DFT results

compound & space group & theory & remark & formation energy per atom [eV per atom] \\
\hline
tetragonal Fe$_2$Pt$_3$Pd$_3$ & P-4m2 & PBEsol & doubtful: it includes the strain energy of another functional's geometry & -0.12 \\
hexagonal AuScO$_2$ & P6$_3$/mmc & PBEsol & - & -2.28 \\